When CsZnVO4 (space group Pna21) is calculated with PBE+U, the computed gap between filled and empty bands at the mesh's k-points, which can be wider than the band gap (0 if under 0.1 eV) is 3.65 eV.

We ran PBE+U on EuHfS3 (space group Pnma) and found that its computed gap between filled and empty bands at the mesh's k-points, which can be wider than the band gap (0 if under 0.1 eV) is 0.89 eV.

We ran DFT-r2SCAN on Pb5V4SnO15 (space group Cm) and found that its computed gap between filled and empty bands at the mesh's k-points, which can be wider than the band gap (0 if under 0.1 eV) is 1.06 eV.

When LiMnOF2 (space group C2/c) is calculated with PBE+U, the computed gap between filled and empty bands at the mesh's k-points, which can be wider than the band gap (0 if under 0.1 eV) is 1.11 eV.

When CdFeTe3O8 (space group C2) is calculated with PBE+U, the computed gap between filled and empty bands at the mesh's k-points, which can be wider than the band gap (0 if under 0.1 eV) is 2.72 eV.

We ran PBE+U on Eu2RuRhGe2 (space group Pmc21) and found that its computed gap between filled and empty bands at the mesh's k-points, which can be wider than the band gap (0 if under 0.1 eV) is 0.00 eV.

We ran PBE+U on Na2AgCoO3 (space group P-1) and found that its computed gap between filled and empty bands at the mesh's k-points, which can be wider than the band gap (0 if under 0.1 eV) is 1.44 eV.

We ran PBE+U on Mn5InO7 (space group P63/mmc) and found that its computed gap between filled and empty bands at the mesh's k-points, which can be wider than the band gap (0 if under 0.1 eV) is 0.00 eV.

When Gd2Ni8P (space group Amm2) is calculated with PBE+U, the computed gap between filled and empty bands at the mesh's k-points, which can be wider than the band gap (0 if under 0.1 eV) is 0.00 eV.

We ran DFT-r2SCAN on VBi2FeO6 (space group C2/c) and found that its computed gap between filled and empty bands at the mesh's k-points, which can be wider than the band gap (0 if under 0.1 eV) is 0.00 eV.

We ran PBE+U on ZrV6Pb2O18 (space group P1) and found that its computed gap between filled and empty bands at the mesh's k-points, which can be wider than the band gap (0 if under 0.1 eV) is 1.47 eV.

When Gd2Ti2O5Se2 (space group I4/mmm) is calculated with PBE+U, the computed gap between filled and empty bands at the mesh's k-points, which can be wider than the band gap (0 if under 0.1 eV) is 0.18 eV.